| Compound | Symmetry | Case | Theory | ΔE_ads(COOH) at the HSE06 level [eV] | ΔE_ads(HCOO) at the HSE06 level [eV] | HSE06 adsorption energy difference (COOH minus HCOO) [eV] |
|---|---|---|---|---|---|---|
| Hf4AsTe7 | P3m1 | (0001) surface | the study of adsorption in HSE06 (starting from r2SCAN's structures) | -0.51 | -0.19 | -0.32 |